First-principles data

When the reaction 1/2 I2(g) → I(surface) on I/Al(100) with 6.3 I atoms nm⁻² adsorbed on the originally clean surface (surface area of 1.27 nm² per cell) is calculated with RPBE//r²SCAN+rVV10 (remark: r2SCAN+rVV10 missed its lab check; a rebuilt layer, which a real surface needn't reach), the mean energy change of the reaction on going from zero to this coverage is -1.08 eV and the mean ΔE$_{rxn}$ from 3.1 nm⁻² up to this coverage is -1.02 eV.